Computed values

1. 4H-metallic silver [No. 194]: EAM (force field) min. optical phonon freq. at Γ (imag. as negative) 52.22 1/cm
2. In4NSb3 [R3m]: r2SCAN min. optical phonon freq. at Γ (imag. as negative) 23.68 1/cm
3. HfS5SeTi2 [No. 156]: rVV10 min. optical phonon freq. at Γ (imag. as negative) 23.08 1/cm
4. L12 CrNi3, under uniaxial strain of -1% in the [001] direction: MEAM (force field) min. optical phonon freq. at Γ (imag. as negative) 187.1 1/cm
5. YZrIr2Al intermetallic [No. 119], under uniaxial strain of -1.2% in the [001] direction: r2SCAN min. optical phonon freq. at Γ (imag. as negative) 84.83 1/cm
6. As2PS3Sc6 [No. 12]: HSE06 min. optical phonon freq. at Γ (imag. as negative) 128.1 1/cm
7. C2Si3 [No. 8], +1.6% (001) biaxial strain, out-of-plane dimension fixed: r2SCAN min. optical phonon freq. at Γ (imag. as negative) 166.3 1/cm
8. RhPt2Zn intermetallic [No. 65], (001) in-plane biaxial strain of -1.5%: PET-OMat-S (machine-learned potential) min. optical phonon freq. at Γ (imag. as negative) 63.29 1/cm